Simulation summary

[DFT (PBEsol)] monoclinic MgSnPAs (No. 9) (remark: without LO-TO splitting): maximum zone-center phonon frequency (no LO-TO splitting) = 349 1/cm
[DFT (PBEsol)] IrGe2 (Fm-3m) (remark: without LO-TO splitting): maximum zone-center phonon frequency (no LO-TO splitting) = 182 1/cm
[MACE-MPA-0 (machine-learned potential)] La2Rh3Ge (P63/mmc) (remark: without LO-TO splitting): maximum zone-center phonon frequency (no LO-TO splitting) = 203 1/cm
[MACE-MPA-0 (machine-learned potential)] orthorhombic Nb5Mo (No. 65) (remark: without LO-TO splitting): maximum zone-center phonon frequency (no LO-TO splitting) = 228 1/cm
[PET-OMat-S (machine-learned potential)] hexagonal Y3Rh2NiIn3 (No. 189) (remark: without LO-TO splitting): maximum zone-center phonon frequency (no LO-TO splitting) = 182 1/cm
[DFT (PBEsol)] monoclinic MoPAs (No. 12) (remark: without LO-TO splitting): maximum zone-center phonon frequency (no LO-TO splitting) = 418 1/cm
[DFT (PBEsol)] tetragonal Ru2PtNiAl4 (No. 99) (remark: without LO-TO splitting): maximum zone-center phonon frequency (no LO-TO splitting) = 380 1/cm
[PET-OMat-S (machine-learned potential)] monoclinic Y3Te2S2 (No. 12) (remark: without LO-TO splitting): maximum zone-center phonon frequency (no LO-TO splitting) = 266 1/cm
[rVV10] monoclinic Ge2SbS3 (No. 11) (remark: without LO-TO splitting): maximum zone-center phonon frequency (no LO-TO splitting) = 340 1/cm
[DFT (PBEsol)] trigonal PbRuTeO6 (No. 149) (remark: without LO-TO splitting): maximum zone-center phonon frequency (no LO-TO splitting) = 634 1/cm
[PET-OMAD-S (machine-learned potential)] MgPd5Zn2 (I4/mmm) (remark: without LO-TO splitting): maximum zone-center phonon frequency (no LO-TO splitting) = 260 1/cm
[MACE-MPA-0 (machine-learned potential)] orthorhombic HfTi2SiO8 (No. 35) (remark: without LO-TO splitting): maximum zone-center phonon frequency (no LO-TO splitting) = 805 1/cm
[DFT (PBEsol)] monoclinic In3Al2P4As (No. 5) (remark: without LO-TO splitting): maximum zone-center phonon frequency (no LO-TO splitting) = 422 1/cm
[MACE-MPA-0 (machine-learned potential)] V2MoRu3 (P4/mmm) (remark: without LO-TO splitting): maximum zone-center phonon frequency (no LO-TO splitting) = 266 1/cm
[DFT (PBEsol)] tetragonal TaNb4Si3 (No. 140) (remark: without LO-TO splitting): maximum zone-center phonon frequency (no LO-TO splitting) = 417 1/cm
[DFT (PBEsol)] trigonal CdHg2ZnS4 (No. 156) (remark: without LO-TO splitting): maximum zone-center phonon frequency (no LO-TO splitting) = 317 1/cm